At the PBEsol level, CsCl-type ruthenium monosilicide (Pm-3m) (uniaxial strain ∥ [001]: -4.5%, transverse dimensions constant) (remark: doubtful) shows a density of states within about 0.2 eV of the Fermi level of 0.110 states/eV per atom.
According to r²SCAN, AuAg2CuIn12 (Pmm2) (+0.8% biaxial strain in the (100) plane) has a longest distance from Au to its first shell of neighbours of 2.993 Å and a strain normal to the (100) plane of -0.755 %.
According to PBEsol, RuCo₂Cu (Imm2) (-3% [010] uniaxial strain) has a longest distance from Co to its first shell of neighbours of 2.571 Å and a mean transverse strain of 0.793 %.
At the SCAN level, CoNi3Ge2Si2 (P4mm) (remark: doubtful: it includes the strain energy of another functional's geometry) shows a formation energy of -0.3 eV/atom.
In the lab, Fe3Ga (Fm-3m) shows an ordered moment of 1.5 μB (for Fe, 298 K, site A). At the WC level, L12 Fe₃Ga (Pm-3m) shows a density of states within about 0.2 eV of the Fermi level of 0.543 states/eV per atom, a mean Fermi velocity of 2.626 10⁵ m/s, a spin polarisation near the Fermi level of -1.38 % and a largest spin moment on one atom of 2.323 μB.
At the PBEsol level, CaGaN (P4/nmm) (ε_biax = +0.8% in the (001) plane) shows a density of states within about 0.2 eV of the Fermi level of 0.147 states/eV per atom, an energy relative to the unstrained cell of 0.970 meV/atom and a mean in-plane stress, positive in tension of 1.357 GPa.
At the PBEsol level, Pd3Cu3Sn2 (Pmm2) shows a volume of 15 Å³/atom.
According to PET-MAD-S 1.6 (machine-learned potential), WMo5N6 (C2/m) (+2% uniaxial strain along [001]) has a volume of 10 Å³/atom.
At the PBEsol level, SrCaHf₂O₆ (Fm-3m) shows a computed band gap of 3.7 eV.
According to LAK, Bi₂FeAlO₆ (C2/m) (remark: doubtful: it includes the strain energy of another functional's geometry) has a formation energy of -1.7 eV/atom.
At the PBEsol level, SnPbHf₂O₆ (Amm2) shows a density of 9.391 g/cm³, a mean distance to the nearest neighbour of 2.128 Å, a lattice constant a of 4.088 Å, a lattice constant b of 8.165 Å, a lattice constant c of 8.253 Å and a mean distance from the Sn site to its 8 nearest neighbours of 2.739 Å.
According to PBEsol, MoAg (Cmmm) (-1.2% [100] uniaxial strain) has a lowest optical phonon at the zone centre (negative if imaginary) of 76.78 cm⁻¹.
At the r²SCAN level, Sn2GeSi (Pmm2) (+0.75% biaxial strain in the (100) plane) shows a density of states within about 0.2 eV of the Fermi level of 0.038 states/eV per atom, an energy relative to the unstrained cell of 1.166 meV/atom and a mean in-plane stress, positive in tension of 0.951 GPa.
According to HSE06@PBE, ordered Mg₀.₁₂₅Zn₀.₈₇₅Te (Pm) has a computed band gap of 2.2 eV.
According to PBEsol, Ca2TiPtO6 (C2/m) (+1% biaxial strain in the (010) plane) has an electron effective mass of 0.83 m_e.
At the PBE level, ordered Cd₀.₇₅Zn₀.₂₅S (Cmmm) shows a computed smallest direct gap of 0.274 eV.
At the r²SCAN level, RuCoAl₂ (Fm-3m) shows a lowest optical phonon at the zone centre (negative if imaginary) of 235.5 cm⁻¹.
At the PBEsol level, ScBi2AlO6 (R-3) shows a lattice constant a of 5.621 Å, a lattice constant c of 13.24 Å, a density of 8.056 g/cm³ and a mean distance to the nearest neighbour of 2.034 Å.
At the rSCAN level, ScMg₂Se₃F (P-6m2) (ε_biax = -1.5% in the (0001) plane) shows a volume of 18 Å³/atom.
According to PBE, KCoNiIn9 (P-6m2) (+2.4% biaxial strain in the (10-10) plane, other dimensions held) has an energy relative to the unstrained cell of 8.366 meV/atom and a mean in-plane stress, positive in tension of 2.126 GPa.
At the PET-MAD-S 1.6 (machine-learned potential) level, Ta₃SbO₁₀ (P4mm) (pressure: 9 GPa) shows a volume of 17 Å³/atom.
At the PBE level, a sheet of As₂SeS₂ (biaxially strained in plane by -1%) shows an electron effective mass of 1.14 m_e.
According to PBE, MnZn4S5 (P3m1) (P3m1 order with 20% unlike pairs) has a formation energy of -0.8 eV/atom.
According to HSE06@PBE, a sheet of MoTe2 has a computed smallest direct gap of 1.668 eV.
At the PBE level, CsRbZrCl₆ (F-43m) (+0.8% [110] uniaxial strain) (remark: doubtful) shows a hole mass (harmonic mean over directions) of 2.187 m_e.
At the optB88-vdW level, LaBiAl2O6 (I-42m) (-0.75% biaxial strain in the (001) plane) shows a computed smallest direct gap of 2.603 eV.
According to PBEsol, ScIn2GaO6 (R3) (-3% biaxial strain in the (10-10) plane) has a lattice constant c of 13.75 Å, a density of 6.451 g/cm³, a mean distance to the nearest neighbour of 2.012 Å, a shortest distance from Ga to its first shell of neighbours of 1.924 Å, a longest distance from Ga to its first shell of neighbours of 2.110 Å and a strain normal to the (10-10) plane of 2.995 %.
At the HSE06@PBE level, CaSrSn₂O₆ (P4/mmm) shows a computed smallest direct gap of 4.218 eV.
At the PBE level, MgMnSe₂ (Cm) (+1.5% (001) biaxial strain, out-of-plane dimension fixed) shows a magnetic moment of 1.2 μB/atom.
At the PBEsol level, HfZr₄V₂N₇ (Cm) (ε_biax = -1% in the (001) plane) shows a computed band gap of 0.0 eV.
Measurements on ZnSe (F-43m) find a band gap of 2.67 eV (cubic, 300 K). At the GW (G0W0@PBE) level, zinc selenide shows a computed band gap of 2.1 eV.
According to rev-vdW-DF2, GeBi₃SbTe₇ (P3m1) has a volume of 33 Å³/atom.